First-principles data

formula  symmetry  system  theory  remark  result
MnCo4Ni3  P-4m2, no. 115  uniaxial strain ∥ [001]: -1%  PBEsol  -  average transverse strain 0.374 %
monoclinic HfO2  P21/c  -2% uniaxial strain along [001]  optB88-vdW  doubtful  directionally averaged hole effective mass (harmonic mean) 2.448 mₑ